cubic LiTl(110) with a hexagonal Tl(10-10) overlayer
functional: r²SCAN+rVV10
ideal work of separation: 0.912 J m⁻²
shortest nearest-neighbor distance across the interface: 2.81 Å
ΔΦ (Tl relative to LiTl): -0.00398 eV

β-In₀.₅Ga₁.₅O₃/β-Al₀.₂₅In₀.₂₅Ga₁.₅O₃ heterojunction (substrate: β-In₀.₅Ga₁.₅O₃(010))
functional: a dielectric-dependent hybrid+SOC
electron barrier from β-In₀.₅Ga₁.₅O₃ into β-Al₀.₂₅In₀.₂₅Ga₁.₅O₃: 0.362 eV
computed Eg(β-In₀.₅Ga₁.₅O₃): 4.40 eV
computed Eg(β-Al₀.₂₅In₀.₂₅Ga₁.₅O₃): 4.74 eV

orthorhombic Co₂Si(101)/cubic Li₂Se(111) contact
functional: r²SCAN+rVV10 with HSE06 band edges
remark: this method failed a lab check: a barrier's change between two metals on one substrate
n-type SBH: 1.11 eV
p-type SBH: 2.56 eV

1L-BiClTe/1L-MgAl₂Se₄
functional: r²SCAN+rVV10
binding energy between the layers: 11.0 meV/Å^2
d_int: 3.68 Å
interfacial dipole shift: 0.0714 eV

tetragonal TaO₂(110) with an orthorhombic Cu₃Sn(100) overlayer, coincidence cell 4
functional: r²SCAN+rVV10
ideal work of separation: 1.05 J m⁻²
shortest nearest-neighbor distance across the interface: 2.08 Å
ΔΦ (Cu₃Sn relative to TaO₂): 1.27 eV

MoNiP₂ (space group P6₃/mmc, No. 194)
functional: r²SCAN
computed E_gap: 0.00 eV

W₃Zr in contact with HfO₂
functional: r²SCAN
remark: a learned potential made the glass
metal work function after separation from the dielectric: 3.63 eV
unrelaxed W_sep: 3.17 J m⁻²

cubic C(100) with a tetragonal AgIn₅Se₈(001) overlayer
functional: r²SCAN+rVV10
shortest nearest-neighbor distance across the interface: 1.78 Å

F-43m CdTe(110) on Fd-3m Si(111), fit 4
functional: r²SCAN+rVV10 with HSE06 band edges
hole barrier from CdTe into Si: -0.543 eV
electron barrier from Si into CdTe: -0.368 eV
experiment: the interface of Si with CdTe: valence band offset 0.75 eV (Si's edge is the higher, Si overlayer on f substrate, photoemission), conduction band offset 0.42 eV (Si's edge is the higher, amorphous Si on cleaved CdTe, photoemission)

SnSe on PbI2
functional: HSE06 with r²SCAN's spin-orbit shift
computed Eg(PbI₂): 2.54 eV
computed Eg(SnSe): 1.51 eV

1L-WSeTe/1L-Mo₀.₅W₀.₅Se₂
functional: r²SCAN+rVV10
binding energy between the layers: 17.7 meV/Å^2
d_int: 3.75 Å
interfacial dipole shift: -0.0938 eV

orthorhombic Cu₂MgSiS₄(010)/tetragonal Zr₃GeO₈(103)
functional: r²SCAN+rVV10 with HSE06 band edges
hole barrier from Cu₂MgSiS₄ into Zr₃GeO₈: 2.69 eV
electron barrier from Zr₃GeO₈ into Cu₂MgSiS₄: 0.0775 eV

cubic ZnS(100) with a cubic MgIn₂S₄(100) overlayer
functional: r²SCAN+rVV10
ideal work of separation: 1.75 J m⁻²
shortest nearest-neighbor distance across the interface: 2.33 Å
interface dipole (ID): -0.667 eV

orthorhombic Rb₂PtS₂(001)/SiO₂(001) (P4₁2₁2)
functional: r²SCAN+rVV10 with HSE06 band edges
hole barrier from Rb₂PtS₂ into SiO₂: 3.96 eV
electron barrier from SiO₂ into Rb₂PtS₂: -1.19 eV

BiOI on In2Se3-tet
functional: HSE06 with r²SCAN's spin-orbit shift
computed Eg(In₂Se₃-tet): 1.50 eV
computed Eg(BiOI): 2.01 eV

tetragonal CuBSe₂(101)/tetragonal Cu₂WS₄(001)
functional: r²SCAN+rVV10 with HSE06 band edges
hole barrier from CuBSe₂ into Cu₂WS₄: 1.32 eV
electron barrier from Cu₂WS₄ into CuBSe₂: 1.37 eV

rhombohedral RbLaS₂(10-14) with a tetragonal SrTiN₂(001) overlayer
functional: r²SCAN+rVV10
ideal work of separation: 0.588 J m⁻²
shortest nearest-neighbor distance across the interface: 2.65 Å
interface dipole (ID): -0.787 eV

hexagonal MoS₂(0001) with a cubic PbF₂(111) overlayer
functional: r²SCAN+rVV10
ideal work of separation: 0.301 J m⁻²
shortest nearest-neighbor distance across the interface: 3.04 Å
interface dipole (ID): 0.185 eV

P4/nmm WO3(001) on Fd-3m MgIn2S4(100)
functional: r²SCAN+rVV10 with HSE06 band edges
hole barrier from WO₃ into MgIn₂S₄: -1.28 eV
electron barrier from MgIn₂S₄ into WO₃: -2.35 eV

cubic NbN(100) with a hexagonal LaCu₂(0001) overlayer
functional: r²SCAN+rVV10
ideal work of separation: 2.12 J m⁻²
shortest nearest-neighbor distance across the interface: 2.01 Å
ΔΦ (LaCu₂ relative to NbN): 1.16 eV

P6/mmm ZrB2(0001) on P-3m1 TiSe2(0001), fit 2
functional: r²SCAN+rVV10
ideal work of separation: 2.53 J m⁻²
shortest nearest-neighbor distance across the interface: 2.59 Å
ΔΦ (ZrB₂ relative to TiSe₂): -0.773 eV

Im-3m Ta(110) on Pmmn CuTe(001)
functional: r²SCAN+rVV10
ideal work of separation: 2.31 J m⁻²
shortest nearest-neighbor distance across the interface: 2.68 Å
ΔΦ (Ta relative to CuTe): 0.315 eV

1L-PtTeSe/1L-PtSTe
functional: HSE06 with r²SCAN's spin-orbit shift
computed Eg(PtSTe): 1.23 eV
computed Eg(PtTeSe): 1.13 eV

cubic LaAlO₃(110) with a cubic ErMg(110) overlayer
functional: r²SCAN+rVV10
shortest nearest-neighbor distance across the interface: 2.12 Å
interface dipole (ID): 0.995 eV